Calculated properties

At the r²SCAN level, a (001) slab of orthorhombic AuAg (#51) (20.0 Å thick layer) shows a surface energy γ of 0.91 J/m2.
According to PET-MAD-S 1.6 (machine-learned potential), a (100) slab of tetragonal ordered MgSe0.8Te0.2 (#119) (6.4 Å thick layer) has a surface energy γ of 0.53 J/m2.
At the N12 level, the (110) surface of Sr2In3Bi2 (C2/m) (4.7 Å film) (remark: doubtful: it includes the strain energy of another functional's geometry) shows a surface energy γ of 0.43 J/m2.
At the rev-vdW-DF2 level, a (100) slab of tetragonal HfPtPd2 (#139) (5.9 Å thick layer) (remark: doubtful: it includes the strain energy of another functional's geometry) shows a surface energy γ of 2.30 J/m2.